| Formula | Symmetry | System | Method | Result |
|---|---|---|---|---|
| trigonal Cu3NaS3 | P3m1, trigonal | spin-restricted | r2SCAN meta-GGA | crystal density 4.19 g/cm^3; cohesion energy 3.55 eV atom⁻¹; D(EF) 0.737 per eV per atom |
| tetragonal Cs3As | I4/m, tetragonal | - | r2SCAN+rVV10 | crystal density 3.44 g/cm^3; formation energy with respect to competing phases 60 meV/atom; cohesion energy 1.75 eV atom⁻¹; D(EF) 0.59 per eV per atom |
| rhombohedral HfNCl | R-3m, rhombohedral | - | r2SCAN+rVV10 | crystal density 7.47 g/cm^3; formation energy with respect to competing phases -158 meV/atom; cohesion energy 6.48 eV atom⁻¹ |
| triclinic CrSr2N3 | P-1, triclinic | - | r2SCAN meta-GGA | crystal density 4.79 g/cm^3; formation energy with respect to competing phases -35 meV/atom; cohesion energy 4.67 eV atom⁻¹ |
| rhombohedral Ba2AsBr | R-3m, rhombohedral | - | r2SCAN+rVV10 | crystal density 4.69 g/cm^3; formation energy with respect to competing phases -45 meV/atom; cohesion energy 4.14 eV atom⁻¹ |
| double perovskite WFeSr2O6 | - | - | r2SCAN meta-GGA | crystal density 6.86 g/cm^3; cohesion energy 6.00 eV atom⁻¹; D(EF) 0.19 per eV per atom |
| NiZr4S8 | C2/m | - | r2SCAN meta-GGA | crystal density 4.26 g/cm^3; formation energy with respect to competing phases 50 meV/atom; cohesion energy 5.55 eV atom⁻¹; D(EF) 0.31 per eV per atom |
| NaLaB8 | Cmmm | - | DFT (PBE) | crystal density 3.83 g/cm^3; cohesion energy 5.82 eV atom⁻¹; D(EF) 0.11 per eV per atom |
| triclinic TaMnO4 | P-1, triclinic | - | r2SCAN+U | crystal density 7.51 g/cm^3; formation energy with respect to competing phases -10 meV/atom |
| TiCl | C2/m | - | r2SCAN+U+rVV10 | crystal density 3.46 g/cm^3; formation energy with respect to competing phases 254 meV/atom; D(EF) 0.01 per eV per atom |
| Cs2HfTe3 | C2/m | - | DFT (PBE) | crystal density 4.45 g/cm^3; cohesion energy 3.52 eV atom⁻¹ |
| hexagonal Ta3CsS6 | P-62m, hexagonal | - | r2SCAN+rVV10 | crystal density 5.67 g/cm^3; formation energy with respect to competing phases -51 meV/atom; cohesion energy 5.82 eV atom⁻¹; D(EF) 0.44 per eV per atom |